{"formula": "ordered Ge₁.₅Si₁.₅N₄", "sg": "P6̄", "case": "ε_biax = -2.25% in the (0001) plane", "xc": "HSE06@PBE", "calculated band gap Eg [eV]": 4.8}
{"formula": "Sr2CdReO6", "sg": "Fm-3m", "xc": "WC", "magnetic moment [μB/atom]": 0.1}
{"formula": "CrNbC₂", "sg": "P6̄m2", "xc": "MACE-MPA-0 (machine-learned potential)", "single-crystal elastic constant C44 [GPa]": 113.1, "Poisson's ratio (Hill)": 0.336, "longitudinal sound speed in the polycrystalline material [km/s]": 8.033, "polycrystalline shear wave velocity [km/s]": 3.994, "Debye temperature from elastic wave velocities [K]": 619.9}
{"formula": "Li2FeO3", "sg": "C2/m", "xc": "vdW-DF", "density of states within about 0.4 eV of the Fermi energy [states/eV per atom]": 0.420, "maximum atom-resolved spin moment [μ_B]": 1.697}
{"formula": "ordered Hf₀.₂₅Zr₀.₇₅Si", "sg": "Pm", "xc": "DFT-LDA", "formation enthalpy [eV atom⁻¹]": -1.0}
{"formula": "beta1-trinickel silicide", "case": "ε_biax = +2% in the (001) plane", "xc": "AM05", "mean atomic volume [Å^3/atom]": 11}
{"formula": "CdMnSSe", "sg": "R3m", "xc": "DFT (PBEsol)", "remark": "not the ground state", "mean magnitude of the group velocity on the Fermi surface [10⁵ m/s]": 3.197, "maximum atom-resolved spin moment [μ_B]": 4.199}
{"formula": "PtCu4", "sg": "R-3m", "xc": "LDA (VWN)", "density of states within about 0.2 eV of the Fermi energy [states/eV per atom]": 0.338}
{"formula": "fcc Ir", "sg": "Fm-3m", "xc": "CHGNet 0.3.0 (machine-learned potential)", "longitudinal sound speed in the polycrystalline material [km/s]": 4.542, "polycrystalline shear wave velocity [km/s]": 1.866, "Debye temperature from elastic wave velocities [K]": 257.4, "experiment": "longitudinal speed of sound = 5.38 km/s (298 K), transverse speed of sound = 3050 m/s, or 3.05 km/s (fcc), Debye temperature = 425 K (A1)"}
{"formula": "Ga₄N", "sg": "P4̄3m", "case": "fixed Fe₄N cell", "xc": "DFT (PBE)", "density of states within about 0.2 eV of the Fermi energy [states/eV per atom]": 0.430}
{"formula": "MgCd₃S₂Se₂", "sg": "Cm", "case": "(001) biaxial strain, ε∥ = -3%, ε⊥ = 0", "xc": "r2SCAN meta-GGA", "hole eff. mass (directional harmonic avg.) [m0]": 0.357}
{"formula": "In₂Ga₂N₃As", "sg": "Pmm2", "case": "ε_biax = +1.5% in the (100) plane", "xc": "MACE-MPA-0 (machine-learned potential)", "mean atomic volume [Å^3/atom]": 17}
{"formula": "Hf₂ZrSe₃Te₃", "sg": "P3m1", "xc": "PBE+D3(BJ)", "remark": "without LO-TO splitting", "top zone-centre optical mode [cm^-1]": 245}
{"formula": "barium disulfide (BaS₂)", "sg": "C2/c", "case": "strained +4.5% in shear between [100] and [010]", "xc": "HSE06 hybrid DFT", "calculated direct gap Eg,dir [eV]": 2.566}
{"formula": "CoAl₃", "sg": "P4/mmm", "xc": "SCAN", "density of states within about 0.2 eV of the Fermi energy [states/eV per atom]": 0.410, "mean magnitude of the group velocity on the Fermi surface [10⁵ m/s]": 6.449}
{"formula": "LiAuCo₂O₄", "sg": "C2/m", "xc": "RPBE", "remark": "doubtful", "hole eff. mass (directional harmonic avg.) [m0]": 1.080}
{"formula": "rock salt tantalum monocarbide", "sg": "Fm3̄m", "case": "ε_biax = -3% in the (001) plane", "xc": "DFT-LDA", "remark": "without LO-TO splitting", "top zone-centre optical mode [cm^-1]": 673}
{"formula": "AlGe₂TaO₆", "sg": "P4/mmm", "case": "external pressure of 20 GPa", "xc": "CHGNet 0.3.0 (machine-learned potential)", "mean atomic volume [Å^3/atom]": 11}
{"formula": "cobalt sulphate (CoSO₄)", "sg": "Cmcm", "case": "external pressure of 1.5 GPa", "xc": "DFT (PBE)", "magnetic moment [μB/atom]": 0.5}
{"formula": "yttrium orthoscandate (YScO₃)", "sg": "P3m1", "xc": "DFT (PBE)", "calculated direct gap Eg,dir [eV]": 4.036}
{"formula": "TaNbC2", "sg": "P4/mmm", "case": "+0.75% biaxial strain in the (110) plane", "xc": "DFT (PBEsol)", "lattice parameter a [Å]": 3.150, "unit cell dimension c [Å]": 4.475, "theoretical density [g cm⁻³]": 11.14, "mean distance to the closest neighbouring atom [Å]": 2.216, "shortest C–neighbor distance in the first coordination shell [Å]": 2.216, "longest center-to-vertex distance in the C coordination polyhedron [Å]": 2.238}
{"formula": "K₂Ca₂Cl₅Br", "sg": "Cmmm", "xc": "rev-vdW-DF2", "remark": "doubtful", "hole eff. mass (directional harmonic avg.) [m0]": 1.627}
{"formula": "WGeSi", "sg": "I4mm", "case": "strained +1.12% in shear between [100] and [001]", "xc": "DFT (PBE)", "density of states within about 0.2 eV of the Fermi energy [states/eV per atom]": 0.179, "mean magnitude of the group velocity on the Fermi surface [10⁵ m/s]": 4.716, "strain energy per atom [meV per atom]": 0.975, "stress in shear [GPa]": 1.892}
{"formula": "NaGeNO", "sg": "Pca21", "case": "+1.5% shear strain between [001] and [010]", "xc": "r2SCAN meta-GGA", "calculated band gap Eg [eV]": 3.5}
{"formula": "TaNbN", "sg": "Cm", "case": "ε_biax = +1.5% in the (001) plane", "xc": "DFT (PBEsol)", "longest center-to-vertex distance in the Nb coordination polyhedron [Å]": 2.168, "strain perpendicular to the (001) plane [%]": -1.261}
{"formula": "In₄Te₂SeS", "sg": "P3m1", "case": "ε_biax = -3% in the (0001) plane", "xc": "DFT-LDA", "remark": "doubtful: the gap is so narrow that the bands may be crossed or inverted", "calculated direct gap Eg,dir [eV]": 0.126}
{"formula": "CdHgPBr", "sg": "Pmm2", "case": "external pressure of 2 GPa", "xc": "vdW-DF-cx", "mean atomic volume [Å^3/atom]": 28}
{"formula": "W2Co2CuAl3", "sg": "Pmmm", "xc": "r2SCAN meta-GGA", "mean atomic volume [Å^3/atom]": 13}
{"formula": "AgBiO₂", "sg": "P4mm", "xc": "DFT (PBEsol)", "lattice parameter a [Å]": 4.039, "theoretical density [g cm⁻³]": 9.703, "mean distance to the closest neighbouring atom [Å]": 2.273}
{"formula": "In₃TeSeS", "sg": "Cm", "xc": "HSE06@PBE", "calculated direct gap Eg,dir [eV]": 1.106}
{"formula": "Hf₃ZrNb₂N₆", "sg": "P3m1", "case": "ε_biax = -2% in the (0001) plane", "xc": "PET-MAD-S 1.6 (machine-learned potential)", "strain energy per atom [meV per atom]": 8.311, "half-trace of the in-plane stress tensor (compression negative) [GPa]": -5.625}
{"formula": "ordered Cd₀.₅Hg₀.₅S", "sg": "R3m", "case": "uniaxial strain ∥ [112̄0]: +0.5%", "xc": "DFT (PBE)", "mean atomic volume [Å^3/atom]": 26}